Crystal & Symmetry & Case & Theory & Remark & ω$_{max}$(Γ) [cm-1] \\
\hline
In$_3$PAs$_2$ & P3m1, No. 156 & under uniaxial strain of +2% in the [0001] direction, other dimensions fixed & PBE & without LO-TO splitting & 282 \\